Al2W3O12 (space group R3) by r²SCAN -> net magnetic moment μ 0.00 Bohr magnetons per atom